We ran r²SCAN on RhRuZrMg (P4mm) and found that its DOS within ~0.4 eV of E_F is 0.438 states/eV per atom.

When InCuAgAu (P3m1) is calculated with r²SCAN, the DOS within ~0.4 eV of E_F is 0.264 states/eV per atom.

When Ga substituting for Zn in TaIrRhZn (I-4m2) (20% Ga) is calculated with HISS, the DOS within ~0.4 eV of E_F is 0.221 states/eV per atom.

When a chromium dopant on an iron site (CrFe) in In5FeSc (Pmmm) (1 out of 4) is calculated with r²SCAN, the DOS within ~0.4 eV of E_F is 0.416 states/eV per atom, the spin polarization P close to the Fermi level is -1.71 %, the M_tot per cell is 1.674 Bohr magnetons and the largest local magnetic moment (spin contribution) is 3.602 Bohr magnetons.

When PdPt2Ge (Fmmm) is calculated with HISS, the DOS within ~0.4 eV of E_F is 0.198 states/eV per atom.

We ran r2SCAN+SOC on neutral scandium on the magnesium site (ScMg) in Rh2Sc3Mg3 (P-62m) (calculated in a cell of 24 atoms) and found that its DOS within ~0.4 eV of E_F is 0.723 states/eV per atom.

When Ru substituting for Rh in RhP3 (Im-3) (1 in 8) is calculated with r²SCAN, the DOS within ~0.4 eV of E_F is 0.114 states/eV per atom.

When neutral hafnium on the titanium site (HfTi) (next to 1 Hf, 6 In and 5 Ti) in In3Ti4Hf2 (C2/m) (calculated in a cell of 27 atoms) is calculated with MS-B86bl, the DOS within ~0.4 eV of E_F is 0.923 states/eV per atom.

When a bismuth dopant on an antimony site (BiSb) (4-fold site) in InRh4Ca2Sb3 (C222) (1 out of 9) is calculated with HSE12s, the DOS within ~0.4 eV of E_F is 0.454 states/eV per atom.

When a ruthenium dopant on an iron site (RuFe) in Ni4CoFe (P3m1) (11.1% Ru-doped) is calculated with GGA-PBEsol, the DOS within ~0.4 eV of E_F is 1.376 states/eV per atom, the spin polarization P close to the Fermi level is -50.24 %, the M_tot per cell is 55.78 Bohr magnetons and the largest local magnetic moment (spin contribution) is 2.283 Bohr magnetons.

We ran HSE on ordered Ba0.5Sr0.5Cd2 (F-43m) and found that its DOS within ~0.4 eV of E_F is 0.609 states/eV per atom.

We ran GGA-PBEsol on a neutral interstitial hydrogen atom (H_i) in Cr3As (Pm-3n) (calculated in a cell of 32 atoms) and found that its DOS within ~0.4 eV of E_F is 0.880 states/eV per atom.

When a hafnium dopant on a vanadium site (Hf_V) in paramontroseite vanadium dioxide (Pnma) (1 out of 8) is calculated with r²SCAN (remark: doubtful: the cells may differ in a second way, such as a distortion that only some of them made, so their differences needn't come from the stated change), the DOS within ~0.4 eV of E_F is 0.375 states/eV per atom and the largest local magnetic moment (spin contribution) is 1.113 Bohr magnetons.

When a chromium dopant on a molybdenum site (Cr_Mo) in Mo2VS4 (P-1) (1 out of 8) is calculated with r²SCAN (remark: doubtful: the cells may differ in a second way, such as a distortion that only some of them made, so their differences needn't come from the stated change), the DOS within ~0.4 eV of E_F is 0.344 states/eV per atom and the largest local magnetic moment (spin contribution) is 2.031 Bohr magnetons.

We ran GGA-PBEsol on a neutral vacancy on the oxygen sublattice (VO) (site 1 of 3) in Ti4LaBa3O12 (P4/mmm) (calculated in a cell of 40 atoms) and found that its DOS within ~0.4 eV of E_F is 0.289 states/eV per atom.

We ran GGA-PBEsol on a titanium dopant on a tantalum site (TiTa) in CuCo3NbTa (R3m) (1 out of 4) and found that its DOS within ~0.4 eV of E_F is 1.348 states/eV per atom.

We ran DFT-LDA on RhNbAs2 (Pnma) and found that its DOS within ~0.4 eV of E_F is 0.482 states/eV per atom.

We ran vdW-DF2 on Pt substituting for Ag in TbAgCu4 (F-43m) (1 in 4) and found that its DOS within ~0.4 eV of E_F is 1.123 states/eV per atom, its spin polarization P close to the Fermi level is -59.41 %, its M_tot per cell is 23.57 Bohr magnetons and its largest local magnetic moment (spin contribution) is 5.705 Bohr magnetons.

When a neutral Ta-on-Hf antisite (site 1 of 2) in Hf3TaSe8 (P-3m1) (36-atom cell) is calculated with r2SCAN+D3(BJ), the DOS within ~0.4 eV of E_F is 0.311 states/eV per atom.

We ran DFT-LDA on Al2Co (P4/mmm) and found that its DOS within ~0.4 eV of E_F is 0.452 states/eV per atom.

When a silicon dopant on an indium site (SiIn) (6-fold site) in In4MnCaSe8 (R3m) (1 out of 8) is calculated with GGA-PBEsol, the DOS within ~0.4 eV of E_F is 0.227 states/eV per atom, the spin polarization P close to the Fermi level is 21.49 %, the M_tot per cell is 9.382 Bohr magnetons and the largest local magnetic moment (spin contribution) is 4.160 Bohr magnetons.

When an arsenic dopant on a phosphorus site (AsP) (6-fold site) in Fe6MgP4 (P-6m2) (1 out of 12) is calculated with MS2, the DOS within ~0.4 eV of E_F is 0.648 states/eV per atom.

When a phosphorus dopant on a nitrogen site (PN) (site 2 of 4) in Ga5N4As (R3m) (1 out of 16) is calculated with GGA-PBEsol, the DOS within ~0.4 eV of E_F is 0.109 states/eV per atom.

We ran r²SCAN on MnFe3 (P63/mmc) and found that its DOS within ~0.4 eV of E_F is 0.696 states/eV per atom, its spin polarization P close to the Fermi level is -61.86 % and its largest local magnetic moment (spin contribution) is 3.817 Bohr magnetons.